- PbSn₄S₅ (I4), neutral S on the Sn site, supercell size: 30 atoms: r²SCAN average outward displacement of the defect's nearest neighbors 0.283 Å
- TaWN2 (Cmc21), (110) surface, 12.2 Å film: BEEF-vdW (remark: doubtful: it includes the strain energy of another functional's geometry) surface energy σ 2.14 J/m²
- ThCdNAs (R-3m), S atom occupying a N lattice site, 1/8 substitution: MS1 total spin moment per cell 0.999 Bohr magnetons, largest atomic spin magnetic moment 0.117 Bohr magnetons
- TaCo4Cu (F-43m): PBEsol+DMFT max. long-lived d moment (PM state) 0.410 Bohr magnetons, instantaneous d-shell moment (maximum over sites) 1.492 Bohr magnetons
- Be2Zn2Te3Se (Pm): GGA-PBEsol static k value 9.8
- CrRh₈ (I4/mmm): GGA-PBEsol volume per atom 13.3 Å3/atom
- CaLa2Pt2 (P4/mbm), (100) surface, 11.9 Å film: TASK electronic DOS in a window of about ±0.2 eV centered on the Fermi energy 0.765 states/eV per atom
- P₂S₅ (C2/c), As atom occupying a S lattice site (site 2 of 3), 1/40 substitution: LDA total spin moment per cell 1 Bohr magnetons, largest atomic spin magnetic moment 0.489 Bohr magnetons
- MgPtNiAl(110) slab (F-43m), 17.0 Å thick layer: GGA-PBEsol surface energy σ 1.41 J/m²
- RbKSb2S4 (C2), (100) surface, 11.4 Å film: AM05 EA 2.76 eV
- HfAs(001) slab (Cmcm), 10.9 Å thick layer: HSE (remark: doubtful: it includes the strain energy of another functional's geometry) surface energy σ 1.90 J/m²
- Pt₅Cu₃ (P1), Zn atom occupying a Pt lattice site (site 4 of 5), 1/15 substitution: GGA-PBEsol substitutional energy -0.84 eV
- ZrTi6Sb6 (P6/mmm), Mg substituting for Ti, 1 in 12: r2SCAN+SOC (remark: doubtful: it includes the strain energy of another functional's geometry) substitutional energy 1.28 eV
- Ti2Sn3S6Se4 (C2/m), sheet, 2 layers: LDA (remark: doubtful) WF 6.19 eV
- Ta₂Mo (P4/nmm): LDA (remark: doubtful: it includes the strain energy of another functional's geometry) heat of formation -0.06 eV per atom
- NiHf (P31m): r²SCAN volume per atom 15.7 Å3/atom
- Nb8V2Mo (C2/m): HSE (remark: doubtful: it includes the strain energy of another functional's geometry) heat of formation 0.01 eV per atom
- CoPdNi (C2/m), (100) surface, 21.3 Å film: HSE calculated E_gap 0.00 eV
- HgSnS (P3m1): LAK directional harmonic mean hole mass ⟨1/mh*⟩⁻¹ 0.525 m_0
- AuAg₅(10-10) slab (P-62m), 17.1 Å thick layer: PET-OMat-S (machine-learned potential) surface energy σ 0.83 J/m²
- SnSSe (C2/m), nanosheet, 2 monolayers: rVV10 directional harmonic mean hole mass ⟨1/mh*⟩⁻¹ 0.366 m_0
- Al₄CO₄ (Cmc2₁), P atom occupying an Al lattice site (site 1 of 3), 6.25% P-doped: r2SCAN+D3(BJ)-ATM calculated largest gap near EF 2.003 eV, calculated highest occupied to lowest unoccupied eigenvalue gap 2.003 eV
- Ag6SiSO8 (I41/amd), Nb substituting for Ag (5-fold site), 1 in 12: LDA (remark: doubtful: it includes the strain energy of another functional's geometry) substitutional energy -2.03 eV
- BaGaSnSb₃ (P2₁/m), neutral missing Sb atom (next to 3 Sn), 24-atom supercell, referenced to the pure elements: MS-B86bl (remark: doubtful: it includes the strain energy of another functional's geometry) formation energy E_f 1.02 eV
- stannite Cu₂ZnSnS₄, Pt atom occupying a Sn lattice site, 1/4 substitution: GGA-PBEsol calculated highest occupied to lowest unoccupied eigenvalue gap 0.000 eV
- AgAuGa₂Se₄ (I-4), Si atom occupying a Ga lattice site (site 1 of 2), 1/10 substitution: r²SCAN substitutional energy 1.74 eV
- Ti₃WGeSi₇ (P2), neutral Ge on the Si site (site 7 of 7), 36-atom supercell, referenced to the pure elements: r²SCAN formation energy E_f 0.52 eV
- Ca₂MgCu₂ (P-3m1), Pb atom occupying a Mg lattice site, 1/6 substitution: LDA (remark: doubtful: it includes the strain energy of another functional's geometry) substitutional energy -0.27 eV
- Mg₃RuRh₂Sn₃ (P-62m), neutral Sn on the Mg site, 27-atom supercell, referenced to the pure elements: HSE (remark: doubtful: it includes the strain energy of another functional's geometry) formation energy E_f 0.19 eV
- Zr₈C₃N₅ (Cm), neutral missing Zr atom (site 3 of 8), supercell size: 48 atoms: GGA-PBEsol electronic DOS in a window of about ±0.4 eV centered on the Fermi energy 0.222 states/eV per atom
- Cd₄HgS₄Se (P1): DD-r2SCANH calculated largest gap near EF 1.854 eV, calculated highest occupied to lowest unoccupied eigenvalue gap 1.854 eV
- SrCu₃(11-20) slab (R-3m), 8.3 Å thick layer: r²SCAN WF 3.40 eV